First-principles data

[r²SCAN] BaLiN (P63/mmc): magnetic moment per atom = 0.00 Bohr magnetons per atom
[r²SCAN] FeMnN2 (P-3m1): magnetic moment per atom = 0.24 Bohr magnetons per atom
[r²SCAN] S5Se2TeZn8 (P1): magnetic moment per atom = 0.00 Bohr magnetons per atom
[r²SCAN] B3V2 (Cmcm): magnetic moment per atom = 0.00 Bohr magnetons per atom
[r²SCAN] AlB2-type B2Zr: magnetic moment per atom = 0.00 Bohr magnetons per atom
[GGA-PBEsol] C2DyRu4ScSi2 (Amm2) (remark: 4f moments left out): magnetic moment per atom = 0.00 Bohr magnetons per atom
[rev-vdW-DF2] o-B12C2Mg: magnetic moment per atom = 0.00 Bohr magnetons per atom
[r²SCAN] C3CrV2 (P-6m2): magnetic moment per atom = 0.27 Bohr magnetons per atom